With ωB97X-D3(BJ), we obtain for gaseous RhH(GeH3)Cl(PF3) a dipole moment of 2.93 D. Calculations on the band of the symmetric N-C stretch of CH3 bonded to N (4 modes per cell) at the reacting site after the step Hf(NMe2)4 → Hf(NMe2)3* + NMe2* on Ir(111) (clean) (lateral cell size 1.0 nm²) with r2SCAN+rVV10 (remark: such values missed their lab check in r2SCAN+rVV10; the product may have lower forms) yield a harmonic wavenumber (intensity-weighted mean) of 959 cm-1 and a harmonic wavenumber with D in place of H of 833 cm-1. Calculations on a Zn atom (bonded to 3 O; to 4 O without the defect; 2.72 Å from the defect) at an O vacancy holding two H (charge 0; as two H on metals; the missing O was bonded to 2 Ga and 1 Zn; nearest metals Ga at 1.7 Å, Zn at 2.6 Å, Ga at 2.6 Å, Ga at 3.1 Å and Ga at 3.1 Å) in amorphous In-Ga-Zn oxide (In:Ga:Zn = 1:2:1) with r²SCAN (remark: not checked against measurements; a learned potential made the glass; includes a lasting rearrangement of the glass; with the core hole its sign may differ) yield an initial-state Zn 1s binding-energy shift (relative to its element's mean in the defect-free film) of 0.43 eV and an initial-state Zn 1s binding-energy shift (relative to the same atom without the defect) of 0.33 eV. With r2SCAN+rVV10, we obtain for an unsupported (100)-oriented slab of 6 cation layers from the P42/mnm body-centred tetragonal polymorph of AlN (2×1 slab with H2O adsorbed on both sides, 3 per 33 Å² on each, indexed to a 5.3 × 5.3 × 3.1 Å cell) (remark: not checked against measurements) a change from the bulk in the spacing between cation layers 1 and 2 (counted from the surface, mean of both faces) of 0.4 %, a change from the bulk in the spacing between cation layers 2 and 3 (counted from the surface, mean of both faces) of -0.3 % and a change from the bulk in the spacing between cation layers 3 and 4 (counted from the surface, mean of both faces) of -0.1 %.